First-principles data

Q: What does r2SCAN give for V₂Al(101) [I4/mmm]?
A: The WF is 3.14 eV.